Calculated properties

We ran PET-OMat-S+D3(BJ) (machine-learned potential) on monoclinic Li2Ga2S3Se [C2] and found that its Debye characteristic temperature from elastic data is 311.1 K.

We ran r²SCAN on InGaNSb [Pmn21] (remark: without LO-TO splitting) and found that its highest-frequency Γ mode without LO–TO splitting is 549 cm-1.

We ran optB88-vdW on rhombohedral Ca2IrPt3 [R-3m] and found that its lowest zone-center optical phonon frequency (negative if imaginary) is 59.15 cm-1.

We ran BLYP on cubic CaSc2O4 [Fd-3m] and found that its harmonic mean of the directional hole effective masses is 1.633 m_e.

When monoclinic Cd3Sc3As3SeS2 [Cm] is calculated with r²SCAN, the static dielectric constant κ is 11.2.

We ran r²SCAN on tetragonal HfTa2N [P4/nmm] (pressurized to 2 GPa) and found that its volumetric change is -0.892 %.

When cubic Pt7Ni [Fm-3m] is calculated with MEAM (force field), the cell volume per atom is 14.6 Å³/atom.

We ran PET-OMat-S+D3(BJ) (machine-learned potential) on tetragonal MgLuNS [P4/mmm] and found that its G_H is 87.75 GPa, its E_Hill is 213.0 GPa, its C11 is 289.1 GPa, its C12 is 75.40 GPa, its C13 is 43.78 GPa and its C33 is 225.4 GPa.

We ran r²SCAN on TlGaPAs [R3m] and found that its calculated density is 6.282 g cm⁻³, its average nearest-neighbor distance is 2.468 Å, its unit-cell parameter a is 4.130 Å, its c lattice constant is 40.79 Å and its average distance from the Tl site to its 4 nearest neighbors is 2.610 Å.

We ran GGA-PBEsol on rhombohedral CaSc2HfO6 [R-3] and found that its C33 is 128.8 GPa, its C44 is 36.99 GPa, its VRH Poisson's ratio is 0.259, its longitudinal wave speed c_L in a polycrystal is 6.298 km s⁻¹, its v_t (polycrystal) is 3.594 km s⁻¹ and its Debye characteristic temperature from elastic data is 495.9 K.

We ran HSE on cubic HfRuIrAl [F-43m] (cell parameters taken from TiRuIrAl) and found that its lowest zone-center optical phonon frequency (negative if imaginary) is 214.1 cm-1.

We ran GGA-PBEsol on hexagonal LiSr2CuAs2 [P-6m2] and found that its E_form is -0.91 eV/atom.

When rhombohedral Pb3MgGeTe5 [R3m] is calculated with r²SCAN, the lowest zone-center optical phonon frequency (negative if imaginary) is -33.21 cm-1.

When monoclinic CaGaH5 [P21] (biaxially strained by +2% in the (001) plane) is calculated with r²SCAN, the lowest zone-center optical phonon frequency (negative if imaginary) is 59.16 cm-1.

We ran GFN1-xTB (tight binding) on orthorhombic PbGe5Si2 [Pmm2] and found that its bulk modulus K is 64 GPa.

We ran BEEF-vdW on BaSr3Hg4In4 [Pm] and found that its near-Fermi-level density of states (DOS, window half-width ≈ 0.4 eV) is 0.543 states/eV per atom.

When β-LiAl [Fd-3m] is calculated with GGA-PBEsol, the dimensionless electron–phonon coupling λ_el-ph is 0.282 and the electron MFP at 300 K is 11.30 nm.

When monoclinic V2Ga3 [C2/m] is calculated with PBEsol+DMFT, the largest persistent d-electron local moment in the paramagnet is 0.207 μB, the instantaneous d-shell moment (maximum over sites) is 1.900 μB and the QP mass enhancement is 1.274.

We ran MS0 on orthorhombic Sn2CSi5 [Cmm2] and found that its E_form is 0.41 eV/atom.

We ran HSE on cubic Cu4ZnSn [F-43m] (remark: doubtful: it includes the strain energy of another functional's geometry) and found that its E_form is 0.00 eV/atom.

When orthorhombic TiAlNb2O8 [C222] is calculated with TM, the cell volume per atom is 11.9 Å³/atom.

When Nb3Au [Pm-3n] (-1.5% biaxial strain in the (111) plane) is calculated with HISS, the lowest zone-center optical phonon frequency (negative if imaginary) is 75.33 cm-1.

We ran r²SCAN+D4 on CaO (sheared by +5.4% between the [110] and [001] axes) and found that its static dielectric constant κ is 14.0. Experimentally, unstrained CaO (Fm-3m) has a static permittivity of 11.8 (ceramic, at 1 MHz).

We ran r²SCAN on rhombohedral ScAuTe2 [R-3m] and found that its cell volume per atom is 32.8 Å³/atom.